Computed values

compound & symmetry & functional & lowest polar phonon frequency [cm^-1] \\
\hline
SrCu₂O₃ & #65 & derived from displacements and Berry phases for the dielectric response (r²SCAN+U+rVV10) & 128 \\
Cr₂Ti₂O₇ & #2 & derived from displacements and Berry phases for the dielectric response (r²SCAN+U) & 151 \\
VWO5 & P-1 & derived from displacements and Berry phases for the dielectric response (r²SCAN+U) & 221 \\
Cu₂SiF₈ & #12 & derived from displacements and Berry phases for the dielectric response (r²SCAN+U+rVV10) & 114 \\
FeInF₅ & #15 & derived from displacements and Berry phases for the dielectric response (r²SCAN+U) & 90 \\
MnTiGeO₅ & #2 & derived from displacements and Berry phases for the dielectric response (r²SCAN+U) & 77 \\
FeTi₂NbO₈ & #38 & derived from displacements and Berry phases for the dielectric response (r²SCAN+U) & 75 \\
Ba2NiUO6 & Fm-3m & derived from displacements and Berry phases for the dielectric response (r²SCAN+U) & 110 \\
FeAl₂V₃O₁₂ & #12 & derived from displacements and Berry phases for the dielectric response (r²SCAN+U) & 153 \\
Cu(BF₄)F & #12 & derived from displacements and Berry phases for the dielectric response (r²SCAN+U+rVV10) & 117 \\
CuCrO₄ (copper chromate) & #63 & derived from displacements and Berry phases for the dielectric response (r²SCAN+U) & 103 \\
La₆O₆(O₂)₅ & #12 & derived from displacements and Berry phases for the dielectric response (r²SCAN+rVV10) & 45 \\
Na₁₄Cu₇Ti₅Sn₂O₂₈ & #12 & derived from displacements and Berry phases for the dielectric response (r²SCAN+U) & 145 \\
CoSnTa2O8 & Cmmm & derived from displacements and Berry phases for the dielectric response (r²SCAN+U) & 75 \\
triclinic copper(II) tungstate & - & derived from displacements and Berry phases for the dielectric response (r²SCAN+U) & 114 \\
YTiRuO₆ & #12 & derived from displacements and Berry phases for the dielectric response (r²SCAN) & 142 \\